DFT results

monoclinic HfO2 in P21/c, interstitial Rh, charge 0, spin 1/2, about C1 symmetry, nucleus: O with 3 Hf at 2.09 to 2.23 Å and 1 Rh at 2.11 Å, 2.11 Å from the atom with the most spin / DD-PBE0 on HSE06 geometries (remark: this charge is never the stable one) / isotropic ¹⁷O hyperfine constant A_iso -24.2 MHz / anisotropic part b of the ¹⁷O hyperfine interaction (A∥ = a_iso + 2b) -9.90 MHz / nuclear quadrupole coupling constant of ¹⁷O -2.79 MHz / local spin population from Voronoi analysis 0.055 electrons